Calculations on monoclinic CrTi2VC4 (space group C2/m) with PBEsol yield an energy of formation of -0.59 eV/atom.
With PBE, we obtain for monoclinic Hf3ZrTi2N6 (space group Pm) an energy of formation of -1.73 eV/atom.
With PBEsol, we obtain for SnGe3Se3Te (space group Pm) (remark: doubtful: it includes the strain energy of another functional's geometry) an energy of formation of -0.20 eV/atom.
Calculations on hexagonal Mo5Ge3 (space group P63/mcm) with PBEsol yield an energy of formation of -0.09 eV/atom.